{"formula": "LaSc15Ta16O64", "sg": "C2", "xc": "HSE06", "calculated band-gap energy [eV]": 5.79}
{"formula": "CrGe₁₅O₅₆Sc₁₆", "sg": "R3̄m", "xc": "HSE06", "calculated band-gap energy [eV]": 2.82}
{"formula": "Fe₇Ga₃", "sg": "C2/m", "case": "(112̄) slab", "xc": "r2SCAN", "surface formation energy [J/m²]": 1.80}
{"formula": "AgGa₂LiS₄", "sg": "I4̄", "xc": "r2SCAN+rVV10", "atomic volume [A^3/atom]": 20.5}